Calculated properties

[ωB97M-V//PBE0-D3(BJ)] gaseous Cu(dmae), dmae: 2-dimethylaminoethoxo: ground-spin-state multiplicity = 1
[scalar-relativistic MP2] system of two uncharged S atoms in free space, lowest-lying state found, unrestricted orbitals (remark: unlike r2SCAN's): net number of unpaired electrons at 0.4 Å = 2, net number of unpaired electrons at 0.45 Å = 2, net number of unpaired electrons at 0.5 Å = 2, net number of unpaired electrons at 0.6 Å = 2, net number of unpaired electrons at 0.7 Å = 2
[PBEsol on HSE06 geometries] 4H-SiC, C–vacancy defect pair (CSi–VSi), 4H polytype, charge -3, spin 1/2, on the hexagonal site of Si and the quasi-cubic site of Si, about Cs symmetry, nucleus: C with 4 C at 1.57 to 1.69 Å, part of the defect, 1.57 Å from the atom with the most spin: carbon-13 contact hyperfine coupling = -20.9 MHz, ¹³C anisotropic hyperfine parameter b (A∥ = a + 2b) = 0.70 MHz, Voronoi spin population of the atom = -0.002 electrons
[HSE06 on r2SCAN geometries] amorphous InGaZnO4 generated with a cooling rate of 3 K/ps, O atom (bonded to 2 In and 1 Ga; 3.08 Å from the defect) at interstitial H (charge +1; as a hydroxyl; nearest metals Ga at 2.3 Å, Ga at 2.4 Å, In at 2.6 Å, Ga at 3.0 Å and Ga at 3.0 Å) (remark: such values missed their lab check; a learned potential made the glass): ¹⁷O quadrupole coupling C_Q (eQV_zz/h) = 6.27 MHz
[HISS] interstitial O in amorphous In-Ga-Zn oxide (In:Ga:Zn = 3:2:1), at a site where it rests at charge 0 as a peroxide ion, with O bonded to In at 2.10 Å, In at 2.12 Å, and O bonded to Zn at 2.18 Å, In at 2.21 Å (remark: a learned potential made the glass; not checked against measurements, and a related check on crystals missed; a single hole may be bound too weakly; one site in one model; a lower form of another sort isn't counted): E_CBM - E(0/−1) = 0.64 eV, E_CBM - E(−1/−2) = 1.62 eV, E(0/−1) - E_VBM = 2.42 eV, E(−1/−2) - E_VBM = 1.45 eV
[rev-vdW-DF2] CO* → C* + O* on C-precovered Rh(111) (4.0 C atoms/nm²), lateral cell area: 1.01 nm² (remark: this method missed its lab check on clean surfaces' barriers; the layer rearranges into a higher form than its reference, and a lower one may exist): E_a from the adsorbed reactant = 3.30 eV, transition-state energy relative to the separately adsorbed products = 1.62 eV, apparent activation barrier, referenced to the gas-phase reactant = 1.44 eV, difference in gas-referenced transition-state energy between the covered and clean surfaces (covered − clean) = 0.74 eV
[HSE06 on r2SCAN geometries] a-InGaZnO (In:Ga:Zn = 2:2:1), O atom (bonded to 2 In and 1 Ga; 3.68 Å from the defect) at interstitial H (charge -1; as a hydroxyl; nearest metals In at 2.5 Å, In at 2.7 Å, Ga at 2.8 Å, In at 2.8 Å and In at 2.9 Å) (remark: such values missed their lab check; a learned potential made the glass; metals trap two of the electrons, and in HSE06 such forms are almost never as stable as charge +1): ¹⁷O quadrupole coupling C_Q (eQV_zz/h) = 5.38 MHz
[r2SCAN ΔSCF on r2SCAN+rVV10 geometries] hydroxylated (-111) face of monoclinic-phase ZrO2 bearing 4.5 bridging OH groups per square nanometer, N atom (in C6H18N3O3Zr; bonded to 2 C and Zr) of the adsorbed product of the step O-Zr(NMe2)3* + O3 → O-Zr(NMe2)2(NMeCH2-OOOH)* (earlier: Zr(NMe2)4 binds at O-H and loses NMe2 as HNMe2), coverage 0.75 × 10¹⁴ cm⁻² (remark: its lab check passed, but had no case like this; the product may have lower forms): N 1s BE (vs. E_vac of the adsorbate-free surface, one-point calibration to experiment) = 402.36 eV
[harmonic transition-state theory on rev-vdW-DF2] Al(CH3)ClI(a) → Al(CH3)Cl(a) + I(a) on Al3Sc(111)-Al/Sc (remark: this method missed its lab check on barriers): log10 of the forward rate coefficient in s⁻¹ at 200 °C = 12.1, log10 of the forward rate coefficient in s⁻¹ at 300 °C = 12.2, log10 of the forward rate coefficient in s⁻¹ at 400 °C = 12.3, log10(k_rev/s⁻¹) at 300 °C, per site at unit coverages = 10.6, base-10 logarithm of the reactive sticking coefficient at 300 °C = 0.0
[r2SCAN on r2SCAN+rVV10 geometries] bare Si0.5Ge0.5(100) in the p(2×2) buckled-dimer reconstruction, surface Ge atom (bonded to H and 3 Si; 0.4 Å below the adsorbate-free surface's top heavy atom) beside reacted H2S (split into SH (on Si) and H (on Ge)), coverage 0.82 × 10¹⁴ cm⁻² (remark: one random arrangement of the alloy; other products may be lower): atoms-in-molecules (AIM) charge on Ge in the ground state = 0.08 e, Bader charge of Ge with the core hole (hole charge included) = -0.52 e
[rev-vdW-DF2] EtNH2 adsorbed on bare Co(0001), associative (non-dissociative) adsorption at 1.19 nm⁻² (remark: the same calculation in r2SCAN+rVV10 missed its lab check): adsorption energy, defined as E(adsorbate/surface) − E(surface) − E(free adsorbate) = -1.11 eV
[transition-state theory on HSE06-D3(BJ)//r2SCAN+rVV10] β-Si3N4(0001) with 6.0 NH2 and 6.0 NH per nm², reaction N-SiH2I* + NH3 → N-SiH2(NH2)* + HI (co-reactant's ligand exchange; following N-H* + SiH2I2 → N-SiH2I* + HI; the grafted Si is bonded to one NH of the surface), 1.50 nm² cell (remark: r2SCAN+rVV10 missed its lab check on barriers; the products lie above the transition state): log10 of the gas-surface reaction rate in s⁻¹ per free site at a reactant gas pressure of 1 Torr and 100 °C = -0.2, log10 of the gas-surface reaction rate in s⁻¹ per free site at a reactant gas pressure of 1 Torr and 200 °C = 0.3, log10 of the gas-surface reaction rate in s⁻¹ per free site at a reactant gas pressure of 1 Torr and 300 °C = 0.6, log10 of the gas-surface reaction rate in s⁻¹ per free site at a reactant gas pressure of 1 Torr and 400 °C = 0.8, log10(k/s⁻¹) from the adsorbed state at 100 °C = 5.6, log10(k/s⁻¹) from the adsorbed state at 200 °C = 6.8
[HSE06] zinc-blende ZnS (space group F-43m), vacancy of S next to interstitial H, in its lowest form at each charge (remark: not checked against measurements): E(+1/−1) - E_VBM = 2.60 eV, rate of change with pressure of E_T − E_V for the (+1/-1) level = -43 meV/GPa, ∂(E_CBM − ε(+1/-1))/∂P = 106 meV/GPa
[LDA + Kubo-Greenwood on PBEsol geometries] RhSi (rhodium silicide) (space group P213), Si lattice sites left vacant at random, 6.2 defects per 100 lattice sites, i.e. 12% of the Si sublattice, static lattice, directionally averaged (remark: not checked against measurements; unreliable and perhaps mostly an artifact, as the method gives even the perfect crystal a sizable resistivity; the host has few or slow carriers, so it may be off severalfold): residual resistivity ρ_0 = 142 μΩ·cm, ρ_res/c (c = defect concentration) = 23 μΩ cm per % of sites
[scalar-relativistic MP2] He + Zn system (two neutral atoms in free space), lowest potential curve found, separated-atom asymptote set to zero (remark: not checked against measurements): interaction energy ΔE_int at 0.25 Å = 792.1 eV, interaction energy ΔE_int at 0.3 Å = 512.0 eV, interaction energy ΔE_int at 0.35 Å = 346.5 eV, interaction energy ΔE_int at 0.4 Å = 244.4 eV, interaction energy ΔE_int at 0.45 Å = 178.8 eV, interaction energy ΔE_int at 0.5 Å = 134.5 eV
[r2SCAN+rVV10] Sc/Nb co-doped tetragonal HfO2 (P42/nmc) with 6.25% Sc and 6.25% Nb on the cation sites, fully relaxed, single Hf28Sc2Nb2O64 SQS (remark: the tetragonal cell is distorted, and is tetragonal only on average; the cell is held, and may deform if free): average Born effective charge of Sc = 4.02 e, average Born effective charge of Hf = 5.28 e, average Born effective charge of Nb = 6.02 e, average Born effective charge of O = -2.62 e
[LDA + Kubo-Greenwood on PBEsol geometries] TaSi2 (tantalum silicide) (space group P6222), Ta randomly substituted for Si, 5.8 defects per 100 lattice sites, i.e. 9% of the Si sublattice, static lattice, directionally averaged (remark: not checked against measurements): residual resistivity ρ_0 = 173 μΩ·cm, ρ_res/c (c = defect concentration) = 30 μΩ cm per % of sites
[PBE0-D3(BJ)] gas-phase reaction TiCp(NMe2)3 + NH3 → TiCp(NH2)(NMe2)2 + HNMe2 (remark: not checked against measurements): enthalpy change of the reaction at 298 K = 2.1 kJ mol⁻¹, reaction entropy at a temperature of 298 K and a pressure of 1 bar = 23 J/(mol K)
[DD-PBE0 on HSE06 geometries] tetragonal SrTiO3 (space group I4/mcm), Al on Ti's site, charge 0, spin 1/2, about C1 symmetry (remark: this charge is never the stable one; some of the distortion may be the host's own): sum of Al atomic spin populations = -0.01 electrons, sum of O atomic spin populations = 1.07 electrons, sum of Sr atomic spin populations = -0.01 electrons, sum of Ti atomic spin populations = -0.05 electrons
[rev-vdW-DF2] SiH3I adsorbed on the (10-12) facet of NbSi2 with Si as the terminating layer (remark: some starts fell apart, so it may be short-lived): ΔZPVE on adsorption = 0.01 eV, net Bader charge of the adsorbate = 0.05 e, Δφ on adsorption at 1.53 nm² per adsorbate = -0.56 eV, ω_max of the adsorbate (harmonic) = 2190 cm-1
[HISS] interstitial H in amorphous In-Ga-Zn oxide (In:Ga:Zn = 2:3:1), mean over sites (remark: a learned potential made the glass; not checked against measurements): lowest barrier for a single proton hop to another O in the +1 charge state = 0.71 eV
[r²SCAN] an extra Ru atom in amorphous Nb2O5, charge 0, mean over cells (remark: a learned potential made the glass): Bader net charge q_B of Ru at the top of the migration barrier = 0.72 e, total spin moment at the transition state (TS) of the hop = 0 Bohr magnetons, distance from Ru to its nearest atom at the transition state of migration = 1.99 Å, E_strain(TS) of the amorphous host, migration = 3.39 eV
[r²SCAN] Si substituting for Al at the coincidence interface of NiAl(110) with Ru(0001), one solute atom per 0.93 nm², matched at 8:15 surface cells, rotated by 30°, Ru strained by -0.2% and -2.2% (remark: not checked against measurements; an idealized interface, with no sites tried inside the Ru): minimum segregation energy over all sites, relative to a substitutional site in bulk NiAl (negative if bound) = -0.23 eV
[PBE0-D3(BJ)//ωB97X-D3(BJ)] gas-phase dissociative electron attachment e⁻ + VCl3(SMe) → VCl2(SMe)⁻ + Cl (remark: not checked against measurements): thermochemical threshold at 0 K = 0.86 eV